## TiMoReS6 (space group P3m1), at 4 GPa
rVV10 results
D(E) averaged from about 0.2 eV below to about 0.2 eV above E_F: 0.444 states/eV per atom
electron spin polarization in an energy window around E_F: 36.87 %
maximum local spin moment: 0.345 μ_B